{"compound": "PdPt3Y2Ge4", "space_group": "P-4m2", "system": "neutral Ge-site vacancy (site 3 of 3), 30-atom supercell, referenced to the pure elements", "method": "r²SCAN+D3(BJ)-ATM", "formation energy [eV]": 2.3}
{"compound": "TiNb3S8", "space_group": "P-3m1", "method": "HSE06+D3(BJ)", "remark": "doubtful: it includes the strain energy of another functional's geometry", "formation energy [eV/atom]": -1.3}
{"compound": "ordered Zr0.5Ti0.5Fe", "space_group": "P4/mmm", "system": "vanadium dopant on a Ti site, 1 in every 8 substituted", "method": "DFT (LDA)", "density of states within about 0.4 eV of the Fermi level [states/eV per atom]": 0.813}
{"compound": "AgNi2Co3", "space_group": "P-6m2", "method": "HISS", "magnetic moment [μB/atom]": 1.2}
{"compound": "Co2VNb", "space_group": "P4/mmm", "method": "DFT-PBEsol", "volume [Å³/atom]": 13}
{"compound": "AgSbTe2", "space_group": "P-3m1", "system": "neutral Te-site vacancy (next to 6 Sb), 36-atom supercell, referenced to the pure elements", "method": "DFT-r2SCAN", "remark": "doubtful: the cells may differ in a second way, such as a distortion that only some of them made, so their differences needn't come from the stated change", "formation energy [eV]": -0.8}
{"compound": "GaV8C4", "space_group": "P-1", "system": "neutral C-site vacancy (site 1 of 2), 26 atoms per supercell", "method": "r²SCAN+D3(BJ)-ATM", "density of states within about 0.4 eV of the Fermi level [states/eV per atom]": 0.713}
{"compound": "Zn3Hg2SeS2Te2", "space_group": "Cm", "method": "vdW-DF2", "formation energy [eV/atom]": -0.4}
{"compound": "Sr3Pt", "space_group": "P6322", "method": "DFT-r2SCAN", "volume [Å³/atom]": 42}
{"compound": "cubic K2CsSb", "system": "Na dopant on a Cs site, 1 in every 8 substituted", "method": "DFT-HSE06", "substitution energy [eV]": 0.5}
{"compound": "Cu5Pt4Ge (001) surface", "space_group": "P-1", "system": "slab thickness = 11.5 Å", "method": "N12", "remark": "doubtful: it includes the strain energy of another functional's geometry", "surface energy [J/m2]": 1.8}
{"compound": "ZrYSe3 (010) surface", "space_group": "P2_1/m", "system": "slab thickness = 5.7 Å", "method": "r²SCAN+SOC", "work function [eV]": 4.3}